When Ca2SbF (No. 59) is calculated with r²SCAN, the energy of formation is -2.3 eV/atom.
When the (0001) surface of Mn2FeTaO6 (R3) is calculated with r2SCAN+U (remark: may be polar), the surface energy is 1.0 J/m2.
We ran r²SCAN on β-ZnP2 (P21/c) and found that its density is 3.59 g/cm³, its energy above competing phases is -121 meV/atom and its cohesive energy is 3.08 eV/atom. Experimentally, ZnP2 (P21/c) has a density of 3.55 g/cm³ (β, monoclinic).
When wurtzite mercuric selenide (No. 186) is calculated with PBEsol, the energy of formation is -0.2 eV/atom. In the lab, HgSe (sphalerite, F-43m) shows a formation enthalpy of -59.413 kJ/mol (298 K).
When Cd2SnGeP4 (No. 82) is calculated with r2SCAN+rVV10, the energy of formation is -0.2 eV/atom.
We ran r2SCAN+D4 on Ge5Te6 (R-3m) and found that its density is 6.17 g/cm³, its energy above competing phases is 29 meV/atom and its states at Fermi level is 0.53 per eV per atom.
When Ca3(BO3)P (No. 194) is calculated with r²SCAN, the volume is 16 Å³/atom.
We ran derived from r2SCAN and from AFQMC on cohesion (with the RPA's size correction) on α-lithium nitridoborate and found that its cohesive energy by AFQMC per volume is 0.4733 eV/Å³.
When SrNi4Sn2 (I4/mcm) is calculated with r²SCAN, the bulk modulus is 111 GPa.
When HfMoSb4 (No. 8) is calculated with the RPA on formation and cohesion (on r2SCAN's orbitals), the cohesive energy by the RPA is 4.23 eV per atom and the formation energy by the RPA is -0.296 eV per atom.
When SrNiH6 (No. 166) is calculated with r²SCAN, the shear modulus is 26 GPa and the Young's modulus is 65 GPa.
When HfNiAl (No. 189) is calculated with r²SCAN, the density is 9.51 g/cm³, the energy above competing phases is -65 meV/atom, the cohesive energy is 5.57 eV/atom and the states at Fermi level is 0.33 per eV per atom.
When Sr2Sc2O5 (No. 46) is calculated with r²SCAN, the bulk modulus is 115 GPa.
When Ge3Si (No. 115) is calculated with HSE06, with r2SCAN's spin-orbit correction, the calculated band gap in the cell is 0.84 eV.
We ran r²SCAN on ceria (cerium dioxide) (No. 225) and found that its energy of formation is -3.7 eV/atom. In the lab, CeO2 (Fm-3m) shows a formation enthalpy of -1088.7 kJ/mol, or -3.7612 eV/atom (cerianite, 298.15 K).
We ran r2SCAN+rVV10 on Cs2RbAu3As2 (R-3m) and found that its net moment is 0.0 μB/atom.
We ran r2SCAN+DMFT at 600 K with a fixed double counting on Ti3Ir3Al2 (No. 123) (double counting: fixed, bands: r2scan, kelvin: 600) and found that its magnetic ions' share of the states at the poorer edge of the gap by DMFT, taken as 0 if there is no gap or a wide band sets it is 0.00 %.
When YBi3O6 (R-3) is calculated with r²SCAN, the bulk modulus is 54 GPa.
When the V6NiGa(100) surface (No. 200) is calculated with r²SCAN, the surface energy is 2.5 J/m2.
We ran r²SCAN on CaNi2SnAs (I4mm) and found that its energy of formation is -0.6 eV/atom.
We ran r²SCAN on Ca2BiInO6 (R3) and found that its bulk modulus is 131 GPa.
When Ti2IrAl3 (P63/mmc) is calculated with r2SCAN+Gutzwiller, the mass enhancement by the Gutzwiller approximation is 1.08, the electronic heat capacity coefficient γ by the Gutzwiller approximation, per formula unit is 22.0 mJ/(mol K²) and the root-mean-square local moment along one axis by the Gutzwiller approximation, on the most magnetic site is 1.535 μB.
We ran r²SCAN on Cu2V6O15 (P-1) and found that its density is 4.20 g/cm³, its energy above competing phases is -7 meV/atom, its cohesive energy is 5.70 eV/atom and its states at Fermi level is 0.16 per eV per atom.
When Sc5S7 (No. 12) is calculated with r²SCAN, the net moment is 0.0 μB/atom.